DFT results

formula  symmetry  system  functional  me* [m_0]
wurtzite AlN  P63mc  -1.6% uniaxial strain along [0001]  revPBE  0.29
Al1 Cu2 Ga1 O4  P3̄m1  -  DFT (LDA)  0.55